With HSE06 on r2SCAN geometries, we obtain for an In atom (bonded to 5 O; to 6 O without the defect; 2.40 Å from the defect) at an O vacancy (charge +2; the missing O was bonded to 2 In, 1 Ga and 1 Zn; nearest metals In at 2.3 Å, Zn at 2.4 Å, In at 2.4 Å, Ga at 2.7 Å and Zn at 3.2 Å) in amorphous InGaZnO4 (cooled at 3 K/ps) (remark: such values missed their lab check, which had only other elements; a learned potential made the glass) a C_Q(¹¹⁵In) of -150 MHz. Calculations on an In atom (bonded to 5 O and 1 H; to 6 O without the defect; 1.90 Å from the defect) at an O vacancy holding one H (charge -1; as H on metal; the missing O was bonded to 3 In and 1 Zn; nearest metals Zn at 1.8 Å, In at 1.8 Å, In at 2.2 Å, Zn at 2.9 Å and In at 3.2 Å) in amorphous InZnO_x (In/Zn = 2/1) with LAK on r2SCAN geometries (remark: such values missed their lab check, which had only other elements; a learned potential made the glass; it may ionize in a larger cell; metals trap two of the electrons, and in HSE06 such forms are almost never as stable as charge +1) yield a C_Q(¹¹⁵In) of 123 MHz. With LAK on r2SCAN geometries, we obtain for an In atom (bonded to 5 O; 3.67 Å from the defect) at an O vacancy holding two H (charge 0; as two H on metals; the missing O was bonded to 2 Ga and 1 Zn; nearest metals Ga at 1.7 Å, Zn at 2.0 Å, Ga at 2.0 Å, Ga at 3.1 Å and In at 3.4 Å) in amorphous In-Ga-Zn-O (In:Ga:Zn = 1:3:2) (remark: such values missed their lab check, which had only other elements; a learned potential made the glass) a C_Q(¹¹⁵In) of 226 MHz. Calculations on an In atom (bonded to 7 O; to 6 O without the defect; 3.21 Å from the defect) at interstitial H (charge -1; as a hydroxyl; nearest metals In at 2.4 Å, In at 2.5 Å, In at 2.5 Å, In at 2.6 Å and In at 3.1 Å) in amorphous In-Ga-Zn-O (In:Ga:Zn = 10:1:1) with r2SCAN (remark: such values missed their lab check, which had only other elements; a learned potential made the glass; it may ionize in a larger cell; metals trap two of the electrons, and in HSE06 such forms are almost never as stable as charge +1; includes a lasting rearrangement of the glass) yield a C_Q(¹¹⁵In) of 248 MHz and an asymmetry parameter η of the electric field gradient tensor of 0.83. With r2SCAN, we obtain for an In atom (bonded to 6 O; to 5 O without the defect; 2.70 Å from the defect) at interstitial H (charge +1; as a hydroxyl; nearest metals Ga at 2.4 Å, Zn at 2.6 Å, In at 2.7 Å, Ga at 2.8 Å and In at 2.9 Å) in amorphous In-Ga-Zn oxide (In:Ga:Zn = 2:2:1) (remark: such values missed their lab check, which had only other elements; a learned potential made the glass) a C_Q(¹¹⁵In) of -363 MHz and an asymmetry parameter η of the electric field gradient tensor of 0.26. Calculations on an In atom (with a share of the trapped electrons; neighbours O at 2.12, 2.15, 2.19, 2.36 and 2.42 Å; nearest metal Zn at 2.78 Å; 4.71 Å from the defect) at interstitial H (charge -1; as a hydroxyl; nearest metals Ga at 2.3 Å, Zn at 2.5 Å, Zn at 2.5 Å, Zn at 2.5 Å and Ga at 2.6 Å) in amorphous In-Ga-Zn-O (In:Ga:Zn = 4:2:3) with r2SCAN (remark: such values missed their lab check, which had only other elements; a learned potential made the glass; it may ionize in a larger cell; metals trap two of the electrons, and in HSE06 such forms are almost never as stable as charge +1; the sign means little, as η is near 1) yield a C_Q(¹¹⁵In) of -97 MHz and an asymmetry parameter η of the electric field gradient tensor of 0.95. With r2SCAN, we obtain for an In atom (bonded to 5 O; to 6 O without the defect; 2.44 Å from the defect) at an O vacancy holding one H (charge +1; as H on metal; the missing O was bonded to 3 In and 1 Ga; nearest metals Ga at 2.0 Å, In at 2.3 Å, In at 2.4 Å, In at 2.5 Å and In at 2.9 Å) in amorphous In-Ga-Zn-O (In:Ga:Zn = 3:1:1) (remark: such values missed their lab check, which had only other elements; a learned potential made the glass) a C_Q(¹¹⁵In) of 200 MHz and an asymmetry parameter η of the electric field gradient tensor of 0.79. With r2SCAN, we obtain for an In atom (bonded to 6 O at 2.13 to 2.40 Å) in amorphous InZnO_x (In/Zn = 1/2) (melt-quench model no. 1, without defects) (remark: such values missed their lab check, which had only other elements; a learned potential made the glass; the sign means little, as η is near 1) a C_Q(¹¹⁵In) of -147 MHz and an asymmetry parameter η of the electric field gradient tensor of 0.95. Calculations on an In atom (bonded to 6 O; 3.68 Å from the defect) at interstitial H (charge -1; as H on metal; nearest metals Zn at 1.7 Å, In at 1.9 Å, Zn at 2.5 Å, Zn at 3.2 Å and In at 3.3 Å) in amorphous In-Zn oxide (In:Zn = 1:1) with LAK on r2SCAN geometries (remark: such values missed their lab check, which had only other elements; a learned potential made the glass; usually not the lowest form at this charge; the sign means little, as η is near 1) yield a C_Q(¹¹⁵In) of -209 MHz. With HSE06 on r2SCAN geometries, we obtain for an In atom (bonded to 6 O; 2.52 Å from the defect) at interstitial H (charge +1; as a hydroxyl; nearest metals Zn at 2.2 Å, Ga at 2.4 Å, In at 2.5 Å, In at 2.8 Å and In at 2.9 Å) in amorphous In-Ga-Zn-O (In:Ga:Zn = 5:1:3) (remark: such values missed their lab check, which had only other elements; a learned potential made the glass) a C_Q(¹¹⁵In) of -147 MHz. With HSE06 on r2SCAN geometries, we obtain for an In atom (bonded to 5 O; 3.73 Å from the defect) at an O vacancy holding one H (charge -1; as H on metal; the missing O was bonded to 3 In and 1 Ga; nearest metals Ga at 1.6 Å, In at 2.2 Å, In at 2.4 Å, In at 2.5 Å and Ga at 3.4 Å) in amorphous In-Ga-Zn-O (In:Ga:Zn = 2:1:2) (remark: such values missed their lab check, which had only other elements; a learned potential made the glass; it may ionize in a larger cell; metals trap two of the electrons, and in HSE06 such forms are almost never as stable as charge +1; includes a lasting rearrangement of the glass) a C_Q(¹¹⁵In) of 204 MHz. With LAK on r2SCAN geometries, we obtain for an In atom (bonded to 6 O; 3.71 Å from the defect) at an O vacancy (charge 0; the missing O was bonded to 2 In, 1 Ga and 1 Zn; nearest metals Ga at 1.7 Å, In at 2.0 Å, In at 2.2 Å, Zn at 2.2 Å and Zn at 3.1 Å) in amorphous In-Ga-Zn oxide (In:Ga:Zn = 2:1:1) (remark: such values missed their lab check, which had only other elements; a learned potential made the glass; it may ionize in a larger cell) a C_Q(¹¹⁵In) of -265 MHz.